Relaxed structures from a DFT study of an ordered monolayer of the alcohol C4H10O (R-OH → RO* + ½ H2, R = butyl) on bare Al(111)

They can include metastable forms, forms that only their symmetry keeps from distorting, and reference structures, such as a clean host or a free molecule. Many lattices were held, and may come from another functional. Learned potentials proposed many of the starting structures, and made any amorphous part.

A slab (12 Al, 4 C, 9 H and 1 O atoms), relaxed in rev-vdW-DF2 with the first 6 atoms held:
26
Lattice="-4.2304 -2.4424 0 0 -4.8848 0 0 0 30" pbc="T T F"
Al -2.82 -3.257 1
Al 0 -3.257 1
Al -1.41 -0.814 1
Al -1.41 -4.071 3.303
Al -2.82 -1.628 3.303
Al 0 -1.628 3.303
Al -4.224 -7.323 5.711
Al -2.825 -4.884 5.711
Al -1.416 -2.444 5.711
Al -1.371 -5.676 7.982
Al -2.822 -3.318 8.043
Al -0.054 -3.227 8.029
O -2.818 -6.501 9.202
C -2.67 -6.361 10.65
H -2.59 -5.276 10.857
H -1.709 -1.951 10.926
H -0.545 -4.102 11.03
H -3.875 -3.173 11.213
C -3.829 -6.97 11.416
C -3.712 -6.708 12.918
H -3.653 -5.618 13.093
H -2.761 -2.243 13.297
H -1.608 -4.433 13.352
H -0.701 -1.058 13.59
C -0.65 -4.848 13.708
H -0.566 -4.629 14.784

A slab (12 Al, 4 C, 9 H and 1 O atoms), relaxed in rev-vdW-DF2 with the first 6 atoms held:
26
Lattice="-4.2304 -2.4424 0 0 -4.8848 0 0 0 30" pbc="T T F"
Al -2.82 -3.257 1
Al 0 -3.257 1
Al -1.41 -0.814 1
Al -1.41 -4.071 3.303
Al -2.82 -1.628 3.303
Al 0 -1.628 3.303
Al -0.061 -4.906 5.629
Al -1.362 -2.463 5.628
Al -2.828 -4.987 6.138
Al -2.832 -2.759 7.853
Al -1.396 -5.218 8.548
Al -0.062 -2.778 8.532
O -2.853 -5.228 9.845
H -2.85 -3.389 10.844
C -2.838 -4.475 11.077
H -0.729 -2.157 11.421
H -1.885 -4.695 11.595
C -4.02 -4.838 11.96
H -4.024 -5.933 12.126
H -3.956 -3.011 13.111
C -3.987 -4.101 13.298
H -1.9 -1.735 13.689
H -3.047 -4.343 13.828
C -0.951 -1.99 14.19
H -0.983 -3.067 14.428
H -0.912 -1.437 15.142

A slab (12 Al, 4 C, 9 H and 1 O atoms), relaxed in rev-vdW-DF2 with the first 6 atoms held:
26
Lattice="-4.2304 -2.4424 0 0 -4.8848 0 0 0 30" pbc="T T F"
Al -2.82 -3.257 1
Al 0 -3.257 1
Al -1.41 -0.814 1
Al -1.41 -4.071 3.303
Al -2.82 -1.628 3.303
Al 0 -1.628 3.303
Al -2.845 -4.903 5.729
Al -0.002 -4.859 5.712
Al -1.389 -2.459 5.718
Al -1.396 -5.682 7.998
Al -2.815 -3.235 7.991
Al -4.222 -5.681 8.534
O -4.146 -5.762 10.266
H -0.26 -1.379 10.979
H -2.376 -2.594 11.32
C -0.221 -2.433 11.335
C -1.535 -2.804 12.008
H -3.626 -4.934 12.069
H -1.529 -3.896 12.185
H -1.731 -5.858 13.141
C -1.74 -2.062 13.33
H -3.908 -2.273 13.39
C -3.035 -2.447 14.039
H -0.881 -2.263 13.996
H -3.031 -3.515 14.311
H -3.18 -1.867 14.965

A slab (28 Al, 8 C, 18 H and 2 O atoms), relaxed in rev-vdW-DF2 with the first 14 atoms held:
56
Lattice="-9.8709 -2.4424 0 0 -4.8848 0 0 0 30" pbc="T T F"
Al -7.051 -5.699 1
Al -4.23 -5.699 1
Al -8.461 -3.257 1
Al -5.641 -3.257 1
Al -2.82 -3.257 1
Al 0 -3.257 1
Al -1.41 -0.814 1
Al -8.461 -6.513 3.303
Al -7.051 -4.071 3.303
Al -4.23 -4.071 3.303
Al -1.41 -4.071 3.303
Al -5.641 -1.628 3.303
Al -2.82 -1.628 3.303
Al 0 -1.628 3.303
Al -8.444 -4.883 5.644
Al -5.66 -4.909 5.619
Al -2.807 -4.933 5.622
Al -9.831 -2.46 5.61
Al -4.217 -2.462 5.643
Al -1.42 -2.447 5.642
Al -7.07 -2.435 5.786
Al -5.58 -3.396 7.94
Al -2.819 -3.367 7.927
Al -0.036 -3.21 7.892
Al -4.308 -5.767 7.965
Al -1.331 -0.77 7.978
Al -7.054 -5.728 8.25
Al -8.418 -3.303 8.193
O -2.814 -1.651 9.111
O -7.846 -2.03 9.577
C -2.849 -1.497 10.574
H -6.366 -2.921 10.752
H -3.811 -1.01 10.825
H -2.03 -0.807 10.846
H -3.506 -3.506 10.939
C -7.319 -2.362 10.879
H -1.742 -3.284 11.033
H -8.583 -4.091 11.066
C -2.713 -2.821 11.297
H -7.086 -6.301 11.405
C -8.315 -3.198 11.668
H -9.252 -2.622 11.8
C -2.82 -2.638 12.812
H -6.824 -4.2 12.869
C -7.766 -3.64 13.025
H -3.797 -2.176 13.054
H -2.049 -1.923 13.148
H -9.045 -5.397 13.217
H -3.458 -4.663 13.3
H -1.697 -4.418 13.369
C -2.671 -3.946 13.582
H -7.498 -2.75 13.625
C -8.76 -4.505 13.801
H -9.683 -3.943 14.02
H -2.735 -3.785 14.669
H -8.342 -4.846 14.761

A slab (28 Al, 8 C, 18 H and 2 O atoms), relaxed in rev-vdW-DF2 with the first 14 atoms held:
56
Lattice="-9.8709 -2.4424 0 0 -4.8848 0 0 0 30" pbc="T T F"
Al -7.051 -5.699 1
Al -4.23 -5.699 1
Al -8.461 -3.257 1
Al -5.641 -3.257 1
Al -2.82 -3.257 1
Al 0 -3.257 1
Al -1.41 -0.814 1
Al -8.461 -6.513 3.303
Al -7.051 -4.071 3.303
Al -4.23 -4.071 3.303
Al -1.41 -4.071 3.303
Al -5.641 -1.628 3.303
Al -2.82 -1.628 3.303
Al 0 -1.628 3.303
Al -8.502 -4.899 5.643
Al -5.637 -4.902 5.638
Al -7.098 -2.464 5.61
Al -4.266 -2.49 5.631
Al -1.412 -2.469 5.631
Al -2.851 -4.906 5.656
Al -9.862 -7.321 5.786
Al -4.239 -5.816 7.933
Al -7.032 -5.653 7.857
Al -1.472 -0.925 7.94
Al -2.767 -3.3 8.046
Al -5.731 -3.209 7.991
Al -8.497 -3.32 8.205
Al -0.017 -3.259 8.212
O -4.306 -4.18 9.138
O -9.049 -6.879 9.507
C -4.507 -4.28 10.592
H -5.41 -4.901 10.741
H -2.982 -0.904 10.723
C -9.297 -6.972 10.925
H -4.722 -3.259 10.962
H -2.452 -4.177 11.225
H -0.324 -3.923 11.152
H -9.534 -3.142 11.174
C -3.299 -4.886 11.282
H -7.861 -5.445 11.386
H -7.227 -2.212 11.522
C -8.112 -6.466 11.734
C -3.583 -5.267 12.735
H -4.425 -1.097 12.758
H -2.014 -1.891 12.856
C -8.411 -6.447 13.234
H -3.919 -4.379 13.304
H -9.3 -5.814 13.415
C -2.362 -1.004 13.415
H -1.524 -5.174 13.457
H -8.685 -2.58 13.571
H -6.938 -4.92 13.741
H -6.36 -1.703 13.962
C -7.239 -5.93 14.067
H -2.587 -1.32 14.446
H -7.491 -5.878 15.137

A slab (28 Al, 8 C, 18 H and 2 O atoms), relaxed in rev-vdW-DF2 with the first 14 atoms held:
56
Lattice="-5.6405 -4.8848 0 1.4101 -7.3272 0 0 0 30" pbc="T T F"
Al -4.23 -10.584 1
Al -2.82 -8.141 1
Al 0 -8.141 1
Al -4.23 -5.699 1
Al -1.41 -5.699 1
Al -2.82 -3.257 1
Al 0 -3.257 1
Al -4.23 -8.956 3.303
Al -1.41 -8.956 3.303
Al -2.82 -6.513 3.303
Al 0 -6.513 3.303
Al -4.23 -4.071 3.303
Al -1.41 -4.071 3.303
Al 0 -1.628 3.303
Al -5.629 -4.886 5.612
Al -2.835 -4.897 5.64
Al -1.445 -2.434 5.621
Al -4.234 -7.349 5.666
Al -1.42 -7.347 5.682
Al 0.011 -4.883 5.661
Al -2.828 -9.737 5.761
Al -0.049 -3.228 7.928
Al -4.245 -10.66 8.015
Al 0.063 -8.114 7.982
Al -4.225 -5.689 8.047
Al -1.416 -5.694 7.971
Al -2.822 -3.334 7.989
Al -2.821 -8.054 8.171
O -4.273 -9.019 9.244
O -1.333 -8.915 9.258
C -4.589 -9.131 10.671
C -1.065 -9.096 10.687
H -0.014 -4.542 10.74
H -1.712 -2.567 10.769
H 0.414 -7.551 10.97
H -4.993 -7.041 11.009
H -3.985 -9.961 11.082
H -1.254 -6.982 11.085
H -1.989 -9.474 11.154
H -3.301 -7.481 11.175
C -4.324 -7.829 11.404
C -0.587 -7.821 11.362
C -4.493 -7.956 12.919
C -0.541 -7.976 12.883
H -1.292 -1.494 13.15
H 0.102 -3.342 13.156
H -3.875 -8.794 13.293
H -1.545 -8.251 13.253
H 0.947 -6.423 13.251
H -4.688 -5.812 13.271
H -0.732 -5.857 13.358
H -3.042 -6.431 13.485
C -4.106 -6.667 13.646
C -0.065 -6.706 13.585
H -0.036 -6.83 14.678
H -4.275 -6.742 14.731

A slab (16 Al, 4 C, 9 H and 1 O atoms), relaxed in rev-vdW-DF2 with the first 8 atoms held:
30
Lattice="2.8203 4.8848 0 -2.8203 4.8848 0 0 0 30" pbc="T T F"
Al 0 1.628 1
Al -1.41 4.071 1
Al 1.41 4.071 1
Al 0 6.513 1
Al 0 3.257 3.303
Al -1.41 5.699 3.303
Al 1.41 5.699 3.303
Al 0 8.141 3.303
Al 0.004 9.758 5.635
Al -1.405 2.446 5.707
Al 1.41 2.445 5.713
Al 0.004 4.866 5.72
Al 0.005 1.578 8.021
Al 0.009 6.502 8.003
Al -1.466 4.091 8.138
Al 1.466 4.092 8.127
O 0.032 3.218 9.302
C 0.14 2.831 10.721
H -0.261 1.803 10.794
H -0.036 5.707 10.906
H 1.22 2.798 10.954
H -1.65 3.861 11.327
C -0.599 3.759 11.665
C 0.035 5.137 11.853
H 1.117 5.013 12.056
H -0.638 3.243 12.646
H -1.708 5.997 12.844
C -0.618 5.915 12.995
H -0.213 6.936 13.08
H -0.459 5.408 13.961

A slab (16 Al, 4 C, 9 H and 1 O atoms), relaxed in rev-vdW-DF2 with the first 8 atoms held:
30
Lattice="-5.6405 0 0 0 -4.8848 0 0 0 30" pbc="T T F"
Al -2.82 -3.257 1
Al 0 -3.257 1
Al -4.23 -0.814 1
Al -1.41 -0.814 1
Al -4.23 -4.071 3.303
Al -1.41 -4.071 3.303
Al -2.82 -1.628 3.303
Al 0 -1.628 3.303
Al -2.816 -0.005 5.639
Al -4.242 -2.432 5.707
Al -1.39 -2.427 5.714
Al -5.639 -0.03 5.673
Al -5.639 -3.322 7.995
Al -2.82 -3.268 7.984
Al -4.186 -0.796 8.027
Al -1.453 -0.787 8.046
O -5.616 -1.667 9.221
C -5.495 -1.676 10.685
H -1.554 -2.97 10.942
H -4.715 -2.419 10.936
H -5.133 -0.674 10.988
H -1.928 -1.243 11.065
C -1.179 -2.009 11.347
C -1.069 -2.096 12.87
H -2.8 -3.392 13.149
H -0.322 -2.864 13.143
H -3.165 -1.655 13.285
H -0.686 -1.138 13.271
C -2.413 -2.427 13.52
H -2.331 -2.495 14.615

A slab (16 Al, 4 C, 9 H and 1 O atoms), relaxed in rev-vdW-DF2 with the first 8 atoms held:
30
Lattice="2.8203 4.8848 0 -2.8203 4.8848 0 0 0 30" pbc="T T F"
Al 0 1.628 1
Al -1.41 4.071 1
Al 1.41 4.071 1
Al 0 6.513 1
Al 0 3.257 3.303
Al -1.41 5.699 3.303
Al 1.41 5.699 3.303
Al 0 8.141 3.303
Al -2.812 4.875 5.646
Al -1.372 2.416 5.662
Al 0.042 4.86 5.656
Al -1.398 7.321 5.785
Al -1.517 4.119 7.946
Al 0.103 6.433 7.977
Al 0 1.616 8.205
Al 1.416 4.036 8.275
O 0.575 2.858 9.578
C 1.023 2.438 10.895
H -0.691 7.398 10.933
H 0.757 1.37 11.007
H 0.724 5.221 11.092
H -0.716 3.283 11.823
C 0.379 3.278 11.986
C 0.904 4.712 12.059
H 2.003 4.684 12.192
H 0.554 2.775 12.957
H -0.831 5.545 13.084
C 0.266 5.509 13.196
H 0.635 6.546 13.226
H 0.481 5.047 14.174
